| formula | space group | system | method | D(E) averaged from about 0.2 eV below to about 0.2 eV above EF [states/eV per atom] |
|---|---|---|---|---|
| Hf4TiC5 | I4/m | (100) surface, 10.8 Å film | rev-vdW-DF2 | 0.197 |